According to r²SCAN, CeTlCsF6 in P312 has a hole effective mass in the ab plane of 44 mₑ and a mh* (∥ c) of 18 mₑ.
At the r²SCAN level, ReCsF6 in R-3 shows a hole effective mass in the ab plane of 44 mₑ and a mh* (∥ c) of 44 mₑ.
At the r²SCAN level, UAcCe2S8 in Pmmm shows a hole effective mass along a of 1.2 mₑ, a mh* (∥ c) of 1.9 mₑ and a hole mass along the b-axis of 2.5 mₑ.
At the r²SCAN level, CaAgS2O8 in P-1 shows a hole effective mass at 7° from the normal to the ab plane of 9.1 mₑ, a hole effective mass mh* at 7° from [100] of 12 mₑ and a hole mass 10° off the (010) normal of 36 mₑ.
At the r²SCAN level, 12H-V2Ru2Ba6Na2O17 shows a hole effective mass in the ab plane of 8.5 mₑ.
At the r2SCAN+rVV10 level, KRbPoSe4 in Cm shows a hole mass along the b-axis of 0.31 mₑ, a hole effective mass at 7° from the normal to the ab plane of 0.67 mₑ and a hole effective mass mh* at 7° from [100] of 1.5 mₑ.
At the r2SCAN+U level, MnLiGeO4 in Imma shows a mh* (∥ c) of 1.3 mₑ, a hole mass along the b-axis of 2.2 mₑ and a hole effective mass along a of 4.7 mₑ.
At the r2SCAN+rVV10 level, PuNaCsCl6 in P-31c shows a hole effective mass in the ab plane of 9.1 mₑ.